Calculated properties

Q: What does PBE0-D3(BJ) give for gaseous LuH3?
A: The permanent dipole moment is 2.46 D, the orbital energy of the HOMO is -7.17 eV, the calculated frontier orbital energy gap is 5.11 eV, the zero point energy is 35.1 kJ mol⁻¹, the standard absolute molar entropy, 298 K is 252 J/(mol K) and the harmonic wavenumber of the strongest infrared band is 1494 cm^-1.

Q: What does ωB97X-D3(BJ) give for gaseous Ga(NCO)⁺ (doublet, cation of: (isocyanato)gallium)?
A: The zero-point energy is 0.347 eV.